monoclinic potassium hexachloromolybdate(III) (space group P21/c) by r²SCAN+U+rVV10 => calculated lowest direct bandgap 3.85 eV, calculated Eg^SOC 3.82 eV
hexagonal aluminum monoxycarbide (space group P63mc) by DFT-HSE06 => calculated lowest direct bandgap 2.49 eV
tetragonal gallium vanadate (space group I-4) by DFT-HSE06 => calculated lowest direct bandgap 5.25 eV
NaInTe2 (space group I4/mcm) by DFT-HSE06 => calculated lowest direct bandgap 1.53 eV, calculated Eg^SOC 1.23 eV
pyrochlore lanthanum zirconate by DFT-r2SCAN => calculated lowest direct bandgap 4.56 eV
příbramite (copper antimony diselenide) (space group Pnma) by DFT-HSE06 => calculated lowest direct bandgap 1.30 eV, calculated Eg^SOC 1.16 eV [experiment: optical gap 1.05 eV]
orthopyroxene zinc metasilicate by DFT-HSE06 => calculated lowest direct bandgap 5.54 eV
Ge4TeSe3 (space group Pmn21) by DFT-HSE06 => calculated lowest direct bandgap 0.98 eV, calculated Eg^SOC 0.81 eV
LiNbO3-type FeScO3 by DFT-HSE06 => calculated lowest direct bandgap 4.12 eV
monoclinic Zn2HfO4 (zinc hafnium oxide) (space group C2/m) by DFT-HSE06 => calculated lowest direct bandgap 4.55 eV, ρ 6.86 g/cm^3, energy relative to competing phases 56 meV/atom
rhombohedral SrNi4O8 (strontium nickel oxide) (space group R-3m) by DFT-HSE06 => calculated lowest direct bandgap 1.58 eV
orthorhombic lithium tantalate (space group Pnma) by DFT-HSE06 => calculated lowest direct bandgap 4.27 eV [experiment: LiTaO3 (R3c): smallest direct gap 4.9 eV (298 K)]
triclinic Zr7GeMo4O16(PO4)8 (space group P1) by DFT-HSE06 => calculated lowest direct bandgap 4.82 eV, calculated Eg^SOC 4.80 eV, ρ 3.36 g/cm^3, energy relative to competing phases 11 meV/atom
orthorhombic NaZn2F5 (sodium zinc fluoride) (space group Cmcm) by DFT-HSE06 => calculated lowest direct bandgap 6.47 eV
trigonal Sb4SiTe7 (space group P-3m1) by DFT-HSE06 => calculated lowest direct bandgap 0.28 eV, calculated Eg^SOC 0.00 eV
orthorhombic Rb2PdSe2 (rubidium palladium selenide) (space group Immm) by DFT-HSE06 => calculated lowest direct bandgap 2.44 eV, calculated Eg^SOC 1.78 eV